Simulation summary

When an oxygen monovacancy (V(O)) in KPa(AsO4)2 (P-3m1, #164) is calculated with DD-RSH-CAM (remark: further charges may be stable; The perfect crystal gains by a distortion that a defect or a carrier set off in another calculation, so it is probably unstable at 0 K, and these numbers are for the undistorted form), the trap level E_t − E_v (+/2+) is 2.53 eV, the trap depth E_c − E_t (+/2+) is 4.85 eV, the trap level E_t − E_v (0/+) is 2.65 eV and the trap depth E_c − E_t (0/+) is 4.73 eV.
We ran HSE06 on a selenium substitutional on antimony (Se(Sb)) in Hf2Pd2AlSb (I-42d, #122) and found that its trap level E_t − E_v (0/+) is 0.67 eV and its trap depth E_c − E_t (0/+) is 0.01 eV.
We ran r2SCAN with HSE06 band edges on a zinc monovacancy (V(Zn)) in Zn2GeSiN4 (P21, #4) (2a (0.08, 0, 0.37)) (remark: further charges may be stable) and found that its trap level E_t − E_v (2−/−) is 1.71 eV and its trap depth E_c − E_t (2−/−) is 2.45 eV.
When a lithium substitutional on strontium (Li(Sr)) in Sr2MgH6 (P-3m1, #164) is calculated with r2SCAN with HSE06 band edges, the trap level E_t − E_v (−/+) is 1.32 eV and the trap depth E_c − E_t (−/+) is 2.40 eV.
We ran HSE06 on interstitial H in Ca2Bi2Se5 (P-3m1) and found that its trap level E_t − E_v (−/+) is 1.13 eV and its trap depth E_c − E_t (−/+) is 0.31 eV.
When the indium self-interstitial (In(i)) in Sr3In2P4 (Pnnm, #58) is calculated with HSE06, the trap level E_t − E_v (2+/3+) is 0.61 eV, the trap depth E_c − E_t (2+/3+) is 0.72 eV, the trap level E_t − E_v (+/2+) is 0.61 eV, the trap depth E_c − E_t (+/2+) is 0.72 eV, the trap level E_t − E_v (0/+) is 1.32 eV and the trap depth E_c − E_t (0/+) is 0.01 eV.
We ran DD-RSH-CAM on Al on Zn's site in CdZn4Te4Se (Imm2) (site 4d at 0 0.4 0.03) and found that its trap level E_t − E_v (0/+) is 2.47 eV and its trap depth E_c − E_t (0/+) is 0.02 eV.
When an oxygen substitutional on fluorine (O(F)) in rutile magnesium difluoride is calculated with HSE06, the trap level E_t − E_v (−/0) is 5.20 eV and the trap depth E_c − E_t (−/0) is 4.27 eV.
We ran HSE06 on an oxygen monovacancy (V(O)) in Ba2ScO3F (I4mm, #107) (4b site (0, 0.5, 0.14)) (remark: further charges may be stable) and found that its trap level E_t − E_v (+/2+) is 2.87 eV, its trap depth E_c − E_t (+/2+) is 2.17 eV, its trap level E_t − E_v (0/+) is 3.89 eV and its trap depth E_c − E_t (0/+) is 1.15 eV.
We ran DD-RSH-CAM on a magnesium substitutional on lanthanum (Mg(La)) in La4Si2O7Se3 (I41/amd, #141) (Wyckoff site 16h, x = 0, y = 0.01, z = 0.33) and found that its trap level E_t − E_v (−/+) is 0.97 eV and its trap depth E_c − E_t (−/+) is 2.92 eV.
When a lithium substitutional on strontium (Li(Sr)) in Sr2TbAlSe5 (Cmc21, #36) (4a (0, 0.12, 0)) is calculated with r2SCAN+rVV10 with HSE06 band edges (remark: 4f levels left out), the trap level E_t − E_v (−/0) is 0.48 eV and the trap depth E_c − E_t (−/0) is 1.98 eV.
We ran DD-RSH-CAM on a molybdenum substitutional on vanadium (Mo(V)) in AlV3O9 (C2/c, #15) (8f (0.12, 0.1, 0.18)) (remark: further charges may be stable) and found that its trap level E_t − E_v (0/+) is 3.63 eV and its trap depth E_c − E_t (0/+) is 2.13 eV.
When a tellurium monovacancy (V(Te)) in Mg3CdTe4 (P-43m, #215) is calculated with r2SCAN+rVV10 with HSE06 band edges, the trap level E_t − E_v (0/2+) is 1.29 eV, the trap depth E_c − E_t (0/2+) is 1.46 eV, the trap level E_t − E_v (−/0) is 2.46 eV and the trap depth E_c − E_t (−/0) is 0.30 eV.
When P on Si's site in petedunnite (CaZnSi2O6) (C2/c) is calculated with r2SCAN with HSE06 band edges, the trap level E_t − E_v (−/+) is 4.64 eV and the trap depth E_c − E_t (−/+) is 1.53 eV.
When a defect pair of an yttrium substitutional on zirconium and a strontium substitutional on zirconium (Y(Zr)–Sr(Zr)) in monoclinic zirconium(IV) oxide is calculated with HSE06 (remark: the host may rearrange around Sr_Zr–Y_Zr(-1)), the trap level E_t − E_v (3−/−) is 1.65 eV and the trap depth E_c − E_t (3−/−) is 3.55 eV.
When a tungsten substitutional on niobium (W(Nb)) in Au3NbTe4 (P-43m, #215) is calculated with r2SCAN+rVV10 with HSE06 band edges, the trap level E_t − E_v (0/+) is 0.96 eV, the trap depth E_c − E_t (0/+) is 0.61 eV, the trap level E_t − E_v (−/0) is 1.32 eV and the trap depth E_c − E_t (−/0) is 0.26 eV.
When a tellurium substitutional on bismuth (Te(Bi)) in alpha-trimagnesium dibismuthide is calculated with r2SCAN+rVV10 with HSE06 band edges, the trap level E_t − E_v (0/+) is 0.24 eV and the trap depth E_c − E_t (0/+) is 0.00 eV.
When the sodium interstitial (Na(i)) in tetragonal perovskite barium metatitanate is calculated with DD-RSH-CAM (remark: By its imaginary polar vibration the perfect crystal would distort at 0 K, and these numbers are for the undistorted form), the trap level E_t − E_v (0/+) is 4.34 eV and the trap depth E_c − E_t (0/+) is 0.00 eV.
We ran r2SCAN+rVV10 with HSE06 band edges on a fluorine substitutional on tellurium (F(Te)) in Y4GeTe4 (C2/m, #12) (atomic position 4i: 0.4, 0, 0.6) and found that its trap level E_t − E_v (0/+) is 0.17 eV and its trap depth E_c − E_t (0/+) is 0.01 eV.
We ran HSE06 on a molybdenum substitutional on vanadium (Mo(V)) in hafnium vanadate (Pa-3, #205) (remark: further charges may be stable) and found that its trap level E_t − E_v (0/+) is 3.46 eV and its trap depth E_c − E_t (0/+) is 0.68 eV.
We ran r2SCAN+rVV10 with HSE06 band edges on a lithium substitutional on strontium (Li(Sr)) in SrAu2S2 (I41/amd, #141) and found that its trap level E_t − E_v (−/0) is 0.05 eV and its trap depth E_c − E_t (−/0) is 2.37 eV.
We ran HSE06 on Sb on Al's site in wurtzite AlSb (P63mc) and found that its trap level E_t − E_v (+/2+) is 0.39 eV, its trap depth E_c − E_t (+/2+) is 1.25 eV, its trap level E_t − E_v (0/+) is 0.78 eV, its trap depth E_c − E_t (0/+) is 0.86 eV, its trap level E_t − E_v (2−/0) is 1.58 eV and its trap depth E_c − E_t (2−/0) is 0.06 eV.
When a phosphorus-on-gallium antisite defect (P(Ga)) in CuAu-ordered Ga2AsP is calculated with HSE06, the trap level E_t − E_v (+/2+) is 0.87 eV, the trap depth E_c − E_t (+/2+) is 1.02 eV, the trap level E_t − E_v (0/+) is 1.08 eV, the trap depth E_c − E_t (0/+) is 0.81 eV, the trap level E_t − E_v (−/0) is 1.77 eV and the trap depth E_c − E_t (−/0) is 0.12 eV.
When Li on Sr's site in tetragonal SrTiO3 (I4/mcm) is calculated with DD-RSH-CAM (remark: By its imaginary polar vibration the perfect crystal would distort at 0 K, and these numbers are for the undistorted form), the trap level E_t − E_v (−/+) is 1.15 eV and the trap depth E_c − E_t (−/+) is 3.17 eV.